Simulation summary

With DFT-PBE, we obtain for the (11-20) CuPt-type In0.5Ga0.5P surface (6.1 Å thick layer) a surface energy of 0.64 J/m².
Calculations on a film, in (100) orientation, of TiCu (roughly 8 Å in thickness, outermost Cu sites occupied by Co) with vdW-DF-cx yield a density of states within about 0.2 eV of the Fermi level of 1.121 states/eV per atom, a spin polarisation near the Fermi level of -7.89 % and a largest spin moment on one atom of 0.291 μB.
With DFT-PBEsol, we obtain for the (11-20) In2BAs3 surface (space group P3m1) (6.0 Å thick layer) a surface energy of 0.22 J/m².
Calculations on ZrTi2N3 (space group P-3m1) with DFT-PBEsol yield a density of states within about 0.4 eV of the Fermi level of 0.372 states/eV per atom.
Calculations on a neutral In vacancy (site 2 of 3) in In3Al2P3As2 (space group Cm) (30-atom cell, from the pure elements) with PBEsol+D3(BJ) (remark: doubtful: it includes the strain energy of another functional's geometry) yield a formation energy of 2.99 eV.
Calculations on the (100) Pt2InAs surface (space group Pmn21) (7.4 Å thick layer) with DFT-PBEsol yield a mean distance to the nearest neighbour of 2.514 Å, a distance between the film's outermost nuclei of 6.004 Å and a shortest distance between two atoms of 2.438 Å.
With DFT-PBE, we obtain for Si3C (space group P3m1) a volume of 14.9 Å³ per atom.
With DFT (LDA), we obtain for the (11-20) surface of Ni2AuAlSb2 (space group R3m) (6.2 Å film) (remark: doubtful: it includes the strain energy of another functional's geometry) a surface energy of 1.28 J/m².
Calculations on the (100) surface of LiFeAs (space group P4/nmm) (3.7 Å film) with DFT-PBEsol (remark: doubtful) yield a work function of 4.23 eV.
With HSE06@PBE, we obtain for the (001) bismuth orthophosphate surface (space group Cmcm) (10.8 Å thick layer) an electron affinity of 2.95 eV.
With DFT-PBE, we obtain for the (100) surface of Nb4CN2 (space group I4/mmm) (6.6 Å film) a surface energy of 1.63 J/m².
With rev-vdW-DF2, we obtain for an iodine substitutional on tellurium in 2H-molybdenum(IV) telluride (1 in every 16 substituted) a substitution energy of 0.59 eV.
With DFT-PBE, we obtain for the (110) cobalt metal surface (space group Fm-3m) (12.4 Å thick layer) a surface energy of 2.45 J/m². Experiment gives Co (Fm-3m) a mean surface energy of 2.282 J/m² (high temperature, near melting point).
With DFT-PBEsol, we obtain for Sb2POCl (space group P4/nmm) a formation energy of -0.63 eV per atom.
Calculations on C substituting for N in Sr2NBr (space group R-3m) (1 in 7) with DFT-r2SCAN yield a substitution energy of 3.63 eV.
Calculations on the (11-20) surface of NaCrSe2 (space group R-3m) (7.4 Å film) with DFT-r2SCAN yield a mean distance to the nearest neighbour of 2.569 Å, a distance between the film's outermost nuclei of 5.820 Å and a shortest distance between two atoms of 2.416 Å.